Task: estimate the r2SCAN result for MgFe2B6 (Immm).
Answer: G 131 GPa, elastic modulus (E) 324 GPa, Poisson coefficient 0.24, volumetric mass density 4.39 g/cc, bulk modulus of elasticity 200 GPa and A^U 1.1

Task: estimate the r2SCAN result for ordered TiNiCuIn0.5Ga0.5 (P-4m2).
Answer: G 58.1 GPa, elastic modulus (E) 155 GPa, Poisson coefficient 0.34, volumetric mass density 8.02 g/cc, bulk modulus of elasticity 158 GPa and A^U 2.3

Task: estimate the r2SCAN+U result for MgNiAu2O6 (C2/c).
Answer: G 58.3 GPa, elastic modulus (E) 151 GPa, Poisson coefficient 0.30, volumetric mass density 8.16 g/cc, bulk modulus of elasticity 118 GPa and A^U 0.79

Task: estimate the r2SCAN result for V4WMo (F-43m).
Answer: G 91.4 GPa, elastic modulus (E) 243 GPa, Poisson coefficient 0.33, volumetric mass density 9.49 g/cc, bulk modulus of elasticity 237 GPa and A^U 0.01

Task: estimate the r2SCAN result for Pd5Pt6Ag (Immm).
Answer: G 56.3 GPa, elastic modulus (E) 155 GPa, Poisson coefficient 0.38, volumetric mass density 16.4 g/cc, bulk modulus of elasticity 213 GPa and A^U 1.2

Q: What does r2SCAN give for Zr6ZnTe2 (P-62m)?
A: The G is 55.4 GPa, the elastic modulus (E) is 143 GPa, the Poisson coefficient is 0.29, the volumetric mass density is 7.34 g/cc, the bulk modulus of elasticity is 114 GPa and the A^U is 0.05.

Task: estimate the r2SCAN result for Zr2RuAu (P4/mmm).
Answer: G 42.2 GPa, elastic modulus (E) 116 GPa, Poisson coefficient 0.38, volumetric mass density 10.7 g/cc, bulk modulus of elasticity 162 GPa and A^U 0.29

Task: estimate the r2SCAN+rVV10 result for Na4Ge2Se5 (P-1).
Answer: G 17.6 GPa, elastic modulus (E) 43.5 GPa, Poisson coefficient 0.23, volumetric mass density 3.88 g/cc, bulk modulus of elasticity 27.1 GPa and A^U 0.33
As measured, Na4Ge2Se5 (monoclinic) has a density of 3.77 g/cm³ (X-ray density).

Q: What does r2SCAN give for LaNiRhSb2 (P4/nmm)?
A: The G is 46.0 GPa, the elastic modulus (E) is 121 GPa, the Poisson coefficient is 0.32, the volumetric mass density is 8.65 g/cc, the bulk modulus of elasticity is 111 GPa and the A^U is 0.12.

Task: estimate the r2SCAN+rVV10 result for CoPt3Se8 (R-3m).
Answer: G 16.2 GPa, elastic modulus (E) 44.2 GPa, Poisson coefficient 0.36, volumetric mass density 8.29 g/cc, bulk modulus of elasticity 46.7 GPa and A^U 13

Task: estimate the r2SCAN result for paracelsian (BaAl2Si2O8).
Answer: G 38.6 GPa, elastic modulus (E) 98.4 GPa, Poisson coefficient 0.28, volumetric mass density 3.33 g/cc, bulk modulus of elasticity 71.5 GPa and A^U 0.41
Measurements on BaAl2Si2O8 (P21/c) find a density of 3.34 g/cm³ (paracelsian, X-ray density). Measurements on BaAl2Si2O8 (celsian, C2/c) find a Young's modulus of 100 GPa (298 K, flexure modulus) and a Poisson's ratio of 0.32 (298 K).

Task: estimate the r2SCAN result for CaAsO3 (P-1).
Answer: G 30.7 GPa, elastic modulus (E) 78.3 GPa, Poisson coefficient 0.28, volumetric mass density 3.74 g/cc, bulk modulus of elasticity 55.8 GPa and A^U 1.0

Task: estimate the r2SCAN result for Ag3MnPd3O8 (C2/m).
Answer: G 24.8 GPa, elastic modulus (E) 68.1 GPa, Poisson coefficient 0.37, volumetric mass density 6.73 g/cc, bulk modulus of elasticity 66.5 GPa and A^U 11

Task: estimate the r2SCAN result for CuAuSe3 (Pnma).
Answer: G 16.9 GPa, elastic modulus (E) 44.3 GPa, Poisson coefficient 0.31, volumetric mass density 7.17 g/cc, bulk modulus of elasticity 35.6 GPa and A^U 2.2

Task: estimate the r2SCAN+U result for MnGa2TeO8 (Cmmm).
Answer: G 111 GPa, elastic modulus (E) 281 GPa, Poisson coefficient 0.27, volumetric mass density 6.10 g/cc, bulk modulus of elasticity 190 GPa and A^U 1.7

Q: What does r2SCAN give for Sr3Co3N5 (P-1)?
A: The G is 47.6 GPa, the elastic modulus (E) is 124 GPa, the Poisson coefficient is 0.31, the volumetric mass density is 5.37 g/cc, the bulk modulus of elasticity is 106 GPa and the A^U is 0.41.